Calculated properties

At the PET-OMat-S (machine-learned potential) level, the (010) surface of LaYFe2CGe2 in #8 (10.0-Å-thick slab) shows a surface formation energy of 1.61 J/m^2. At the optB88-vdW level, a Vac_H⁰ center (site 1 of 4) in ZnN2H4Te in #4 (32-atom cell, μi = μi(pure element)) (remark: doubtful: it includes the strain energy of another functional's geometry) shows an energy of formation of 1.67 eV.